Computed values

Compound, Space group, Case, Method, Result
RbAlS2, #5, -, GGA-PBEsol, E_form -1.30 eV atom⁻¹
GaAl3As2Sb2, P3m1, "(11-20) surface, 10.4 Å film", r²SCAN, specific surface energy 0.54 J m⁻²
Mn3Co4Al, #139, -, mBEEF, density of states N(E) averaged over approximately EF ± 0.4 eV 0.696 states/eV per atom; degree of spin polarisation around EF 50.55 %; largest atomic spin magnetic moment 3.162 μ_B
Sr2UCu2S5 (010) surface, #12, slab thickness = 7.8 Å, r²SCAN, specific surface energy 0.82 J m⁻²